{"formula": "MgZnS₂", "sg": "R3̄m, rhombohedral", "xc": "DFT (PBEsol)", "theoretical density [g/cm³]": 2.841, "average distance from each atom to its closest neighbor [Å]": 2.232, "lattice parameter along the a axis [Å]": 3.918, "c [Å]": 20.28, "average distance from the Zn site to its 2 nearest neighbors [Å]": 2.112}
{"formula": "W₂S₃Te", "sg": "P3m1, trigonal", "case": "uniaxial strain ∥ [112̄0]: +1%", "xc": "r²SCAN+D3(BJ)", "E_strained − E_unstrained [meV/atom]": 1.282, "axial stress under uniaxial loading (tensile positive) [GPa]": 2.077}
{"formula": "BeMg₃Se₄", "sg": "I4̄2m, tetragonal", "xc": "DFT (PBEsol)", "orientationally averaged effective hole mass (harmonic average) [m0]": 0.464, "isotropic shear modulus μ (Hill approximation) [GPa]": 20.33, "Young's modulus (Voigt–Reuss–Hill average) [GPa]": 54.21, "elastic stiffness coefficient c11 [GPa]": 71.88, "elastic stiffness coefficient c12 [GPa]": 45.32}
{"formula": "Zr₃ON", "sg": "R3̄, rhombohedral", "xc": "DFT (PBEsol)", "volume per atom [Å^3/atom]": 14.1}
{"formula": "BeAg₂SnSe₄", "sg": "I4̄, tetragonal", "xc": "DFT (PBEsol)", "calculated energy band gap [eV]": 0.36}
{"formula": "Cd₂In₃GaO₈", "sg": "R3̄m, rhombohedral", "xc": "vdW-DF-cx", "remark": "doubtful: it includes the strain energy of another functional's geometry", "formation energy from the elements [eV atom⁻¹]": -1.62}
{"formula": "BaSc₂Zn₂", "sg": "Cmmm, orthorhombic", "xc": "HSE06 hybrid DFT", "average DOS within approximately ±0.2 eV of the Fermi level [states/eV per atom]": 0.910}
{"formula": "ZrNbN₂", "sg": "P4/mmm, tetragonal", "case": "[110]–[001] shear strain: +2.25%", "xc": "SevenNet-0 (machine-learned potential)", "remark": "without LO-TO splitting", "top zone-centre optical mode [cm⁻¹]": 373}
{"formula": "W₃NbSi₈", "sg": "P4/mmm, tetragonal", "xc": "optB88-vdW", "average DOS within approximately ±0.4 eV of the Fermi level [states/eV per atom]": 0.196}
{"formula": "SrMoF₆", "sg": "I4/m, tetragonal", "case": "uniaxial strain ∥ [110]: +1%", "xc": "r2SCAN meta-GGA", "maximum spin magnetic moment on a single atom [μ_B]": 1.282, "E_strained − E_unstrained [meV/atom]": 0.803, "axial stress under uniaxial loading (tensile positive) [GPa]": 1.171}
{"formula": "CuF3", "sg": "P6322", "case": "-1% biaxial strain in the (10-10) plane", "xc": "r2SCAN meta-GGA", "E_strained − E_unstrained [meV/atom]": 1.061, "mean biaxial stress (tension positive) [GPa]": -1.609}
{"formula": "ZrAuCuZn", "sg": "F-43m", "xc": "r2SCAN meta-GGA", "formation energy from the elements [eV atom⁻¹]": -0.37}
{"formula": "NiCuAl₂", "sg": "P6̄m2, hexagonal", "xc": "MACE-MPA-0 (machine-learned potential)", "isotropic shear modulus μ (Hill approximation) [GPa]": 58.26, "Young's modulus (Voigt–Reuss–Hill average) [GPa]": 150.4, "elastic stiffness coefficient c11 [GPa]": 167.5, "elastic stiffness coefficient c12 [GPa]": 80.45, "elastic stiffness coefficient c13 [GPa]": 86.91, "elastic stiffness coefficient c33 [GPa]": 259.2}
{"formula": "Ir", "case": "uniaxial strain ∥ [111]: -1.5%", "xc": "GFN1-xTB (tight binding)", "E_strained − E_unstrained [meV/atom]": 2.732, "axial stress under uniaxial loading (tensile positive) [GPa]": -4.217}
{"formula": "Pt₂Au₃", "sg": "R3̄m, rhombohedral", "case": "(0001) biaxial strain, ε = +2%", "xc": "HSEsol", "calculated energy band gap [eV]": 0.00}
{"formula": "In₇P₅Sb₂", "sg": "R3m, rhombohedral", "xc": "PET-MAD-S 1.6 (machine-learned potential)", "volume per atom [Å^3/atom]": 28.1}